{"formula": "reaction Si2Cl6* → 2 SiCl3* on Si-terminated tetragonal MoSi2(112) precovered with 3.0 (Cp) per nm²", "case": "supercell area of 1.65 nm²", "xc": "rev-vdW-DF2", "remark": "this method missed its lab check on clean surfaces' barriers; the surface itself rearranges; the layer rearranges into a higher form than its reference, and a lower one may exist; the search may have missed a lower arrangement of the layer; DFT didn't follow the whole path; further bonds break past the saddle", "activation barrier from the adsorbed reactant [eV]": 1.98, "energy of the transition state relative to the gas-phase reactant [eV]": 1.37}
{"formula": "elementary step cyclo[C(CHCH2)CCHCHCH]_ads → cyclo[C(CHCH2)CCCHCH]_ads + H_ads at the Al-terminated NiAl(100) surface", "xc": "r²SCAN+rVV10//rev-vdW-DF2", "remark": "the same calculation in rev-vdW-DF2 missed its lab check", "activation barrier from the adsorbed reactant [eV]": 1.42}
{"formula": "the reaction Ru(EtCp)(dmpd)* → Ru(CH3C(CH)CHC(CH2)CH3)(EtCp)* + H* on Ru(10-15) precovered with 5.9 CO per nm²", "case": "1.69 nm² cell, dmpd: 2,4-dimethylpentadienyl", "xc": "r²SCAN+rVV10//rev-vdW-DF2", "remark": "the same calculation in rev-vdW-DF2 missed its lab check on clean surfaces' barriers; the barrier may be too high, as the path starts above the reactants' lowest state", "activation barrier from the adsorbed reactant [eV]": 0.45, "energy of the transition state less that on the clean surface, both relative to the gas [eV]": 0.46}
{"formula": "splitting of surface-bound SiH4 into surface-bound SiH3 and H on the molybdenum (110) surface already carrying 2.3 cyclopentadienyl ligands per square nanometer", "case": "supercell area of 1.75 nm²", "xc": "r²SCAN+rVV10//rev-vdW-DF2", "remark": "the same calculation in rev-vdW-DF2 missed its lab check on clean surfaces' barriers; an adsorbed state may be short-lived; it may split as it lands", "activation barrier from the adsorbed reactant [eV]": 0.01}
{"formula": "Al(N(CH3)2)3* → Al(N(CH3)2)2* + N(CH3)2* on the Al-terminated (100) surface of RuAl with 5.0 Cl/nm² preadsorbed", "case": "supercell area of 1.61 nm²", "xc": "r²SCAN+rVV10//rev-vdW-DF2", "remark": "the same calculation in rev-vdW-DF2 missed its lab check on clean surfaces' barriers; the layer rearranges into a higher form than its reference, and a lower one may exist", "activation barrier from the adsorbed reactant [eV]": 1.66}
{"formula": "reaction CH3OH* → CH3* + OH* on Ir(211) precovered with 1.6 hfac per nm²", "case": "1.82 nm² cell, hfac: hexafluoroacetylacetonate", "xc": "RPBE//rev-vdW-DF2", "activation barrier from the adsorbed reactant [eV]": 1.74, "reverse activation barrier from the separately adsorbed products [eV]": 2.26}
{"formula": "reaction Sc(CH3C(O)CHC(CH2)O)(acac)* → Sc(acac)* + CH3C(O)CHC(CH2)O* on Sc/Si-terminated ScSi(010) (axes c < a < b)", "case": "acac: acetylacetonate", "xc": "optB88-vdW//rev-vdW-DF2", "remark": "the same calculation in rev-vdW-DF2 missed its lab check; only an estimate, as no saddle converged", "activation barrier from the adsorbed reactant [eV]": 2.20}
{"formula": "reaction Ni(dmap)2* → Ni(dmap)* + dmap* on Ni/Si-terminated NiSi(111) precovered with 3.9 CH3 per nm²", "case": "1.54 nm² cell, dmap: 1-dimethylamino-2-propoxide", "xc": "optB88-vdW//rev-vdW-DF2", "remark": "the same calculation in rev-vdW-DF2 missed its lab check on clean surfaces' barriers; a bond is so stretched that an adsorbate may be little more than its pieces; the barrier may be far too high, as the path may not begin at the reactant's lowest pose; the saddle has no imaginary mode on a rigid slab; the layer rearranges into a higher form than its reference, and a lower one may exist; DFT didn't follow the whole path", "activation barrier from the adsorbed reactant [eV]": 2.02}
{"formula": "bond scission of adsorbed N2O that gives NO* and N* on platinum (111)", "xc": "optB88-vdW//rev-vdW-DF2", "remark": "the same calculation in rev-vdW-DF2 missed its lab check; an earlier saddle may be higher", "activation barrier from the adsorbed reactant [eV]": 0.34, "energy of the transition state relative to the gas-phase reactant [eV]": 0.13}
{"formula": "reaction Si(CH3)(N(C(CH3)(NCH3))(CH3))* → Me-amd* + SiCH3* on Co(0001)", "case": "Me-amd: N,N'-dimethylacetamidinate", "xc": "rev-vdW-DF2", "remark": "this method missed its lab check", "activation barrier from the adsorbed reactant [eV]": 0.19}
{"formula": "elementary step cyclo[CH2CH2CH2CH2CH]* → cyclo[CH2CH2CH2CHCH]* + H* on the Cu(111) surface", "xc": "optB88-vdW//rev-vdW-DF2", "remark": "the same calculation in rev-vdW-DF2 missed its lab check", "activation barrier from the adsorbed reactant [eV]": 0.65}
{"formula": "surface dissociation step CH2N(CH)CH2CH2N* + * → CHN(CH)CH2CH2N* + H* on Co/Si-terminated CoSi2(110)", "xc": "r²SCAN+rVV10//rev-vdW-DF2", "remark": "the same calculation in rev-vdW-DF2 missed its lab check", "activation barrier from the adsorbed reactant [eV]": 0.50}
{"formula": "SiH2I2(ads) → SiH2I(ads) + I(ads) on Ni-terminated δ-Ni2Si(100) (axes b < a < c), Cl-precovered at 5.7 nm⁻²", "case": "supercell area of 1.05 nm²", "xc": "r²SCAN+rVV10//rev-vdW-DF2", "remark": "the same calculation in rev-vdW-DF2 missed its lab check on clean surfaces' barriers; an adsorbed state may be short-lived; it may split as it lands", "activation barrier from the adsorbed reactant [eV]": 0.22}
{"formula": "cleavage of Si3H8* into SiH3SiH2SiH2* and H* on the (100) face of Co/Si-terminated CoSi predosed with 0.6 iPr-dad per square nanometre", "case": "1.56 nm² cell, iPr-dad: 1,4-diisopropyl-1,4-diazabutadiene", "xc": "optB88-vdW//rev-vdW-DF2", "remark": "the same calculation in rev-vdW-DF2 missed its lab check on clean surfaces' barriers; an adsorbate has partly split; an adsorbed state may be short-lived; it may split as it lands", "activation barrier from the adsorbed reactant [eV]": 0.26}
{"formula": "the reaction SiBrN(CH3)2* → SiN(CH3)2* + Br* on Si/Ti-terminated C54-TiSi2(131) (axes a < b < c)", "xc": "optB88-vdW//rev-vdW-DF2", "remark": "the same calculation in rev-vdW-DF2 missed its lab check; a pose with a barely broken bond is lower; an earlier saddle may be higher", "activation barrier from the adsorbed reactant [eV]": 0.24}
{"formula": "decomposition of SiH4* to SiH3* + H* over silicon-terminated tetragonal WSi2(112) with preadsorbed bromine (6.4 atoms/nm²)", "case": "supercell area of 1.24 nm²", "xc": "rev-vdW-DF2", "remark": "this method missed its lab check on clean surfaces' barriers; the surface itself rearranges; the layer has a lower arrangement that the search missed", "activation barrier from the adsorbed reactant [eV]": 0.81}